Computed values

- BaSn2S5 [Pccn]: r²SCAN+rVV10 dE_g/dP 7.5 meV/GPa, calculated volume deformation potential of the band gap a_V -0.28 eV, calculated volume deformation potential of the minimum direct band gap -0.43 eV, K 37.6 GPa
- Sr3Sn2O7 [I4/mmm, tetragonal]: r²SCAN dE_g/dP 76.6 meV/GPa, calculated volume deformation potential of the band gap a_V -10.7 eV, calculated volume deformation potential of the minimum direct band gap -11.0 eV, K 140 GPa
- LiGaSnF6 [P312, trigonal]: r²SCAN dE_g/dP -51.3 meV/GPa, calculated volume deformation potential of the band gap a_V 3.37 eV, calculated volume deformation potential of the minimum direct band gap 1.13 eV, K 65.7 GPa
- ZrS [I41md, tetragonal]: r²SCAN dE_g/dP -6.2 meV/GPa, calculated volume deformation potential of the band gap a_V 0.92 eV, calculated volume deformation potential of the minimum direct band gap 0.88 eV, K 147 GPa
- Na2NbF6 [P42/mnm, tetragonal]: r²SCAN dE_g/dP -3.9 meV/GPa, calculated volume deformation potential of the band gap a_V 0.16 eV, calculated volume deformation potential of the minimum direct band gap 0.16 eV, d(log moment)/d(log volume) 0.03, K 40.7 GPa
- half-Heusler HfCoSb: r²SCAN dE_g/dP 4.7 meV/GPa, calculated volume deformation potential of the band gap a_V -0.72 eV, calculated volume deformation potential of the minimum direct band gap -2.59 eV, K 153 GPa
- C9H14ClNO4 [P-1, triclinic]: r²SCAN+rVV10 dE_g/dP 20.3 meV/GPa, calculated volume deformation potential of the band gap a_V -0.24 eV, calculated volume deformation potential of the minimum direct band gap 0.02 eV, K 11.7 GPa
- Mg2CoWO6 [R3, rhombohedral]: r²SCAN+U dE_g/dP -17.8 meV/GPa, calculated volume deformation potential of the band gap a_V 2.73 eV, calculated volume deformation potential of the minimum direct band gap 2.64 eV, d(log moment)/d(log volume) 0.05, K 154 GPa
- BiIrS [Pca21, orthorhombic]: r²SCAN dE_g/dP -6.7 meV/GPa, calculated volume deformation potential of the band gap a_V 0.93 eV, calculated volume deformation potential of the minimum direct band gap 0.04 eV, K 139 GPa
- La2MgRuO6 [R-3, rhombohedral]: r²SCAN dE_g/dP -2.5 meV/GPa, calculated volume deformation potential of the band gap a_V 0.42 eV, calculated volume deformation potential of the minimum direct band gap -0.07 eV, d(log moment)/d(log volume) 0.06, K 166 GPa
- C11H13CuN5O4 [P-1]: r²SCAN+rVV10 dE_g/dP -10.7 meV/GPa, calculated volume deformation potential of the band gap a_V 0.20 eV, calculated volume deformation potential of the minimum direct band gap 0.14 eV, K 18.2 GPa
- Zr3O3N2 [Cm, monoclinic]: r²SCAN dE_g/dP 4.4 meV/GPa, calculated volume deformation potential of the band gap a_V -0.83 eV, K 188 GPa